Calculated properties

crystal & symmetry & functional & result \\
\hline
Sr2InGaTe5 & Cmc21 & r2SCAN+rVV10 & atomic volume 32.7 Å3/atom \\
MoP2O7 & C2 & HSE06 & maximum absolute local magnetic moment on Mo (atomic-sphere integration) 1.11 μ_B \\